With DFT (r2SCAN), we obtain for a (001)-oriented Cu6Zn5Ge surface (space group P2/m, no. 10) (12.7 Å film) a density of states N(E) averaged over approximately EF ± 0.2 eV of 0.273 states/eV per atom. With GAM, we obtain for Ti3AgTe6 (space group R-3) a density of states N(E) averaged over approximately EF ± 0.2 eV of 0.621 states/eV per atom. With DFT (r2SCAN), we obtain for a (10-10)-oriented CrNi5 surface (space group P-62m, no. 189) (7.4 Å film) a density of states N(E) averaged over approximately EF ± 0.2 eV of 0.835 states/eV per atom, a near-EF spin polarization of -41.83 % and a largest single-site spin moment (m_max) of 2.714 μB. Calculations on BaSc4Al5 (space group P4/mmm, no. 123) with r2SCAN+rVV10 yield a density of states N(E) averaged over approximately EF ± 0.2 eV of 0.500 states/eV per atom.